Within rev-vdW-DF2, decomposition of adsorbed SiH3CH3 to adsorbed CH3 and adsorbed SiH3 on the Mo(110) surface (remark: not checked against measurements) is found to have a reaction energy relative to isolated adsorbed species, without coadsorbate interactions of -0.55 eV.

Within rev-vdW-DF2, the surface step CH2C(C)C(CH3)CO* + O* → CHC(C)C(CH3)CO* + OH* on the (10-15) face of ruthenium (remark: not checked against measurements) is found to have a reaction energy relative to isolated adsorbed species, without coadsorbate interactions of 0.62 eV.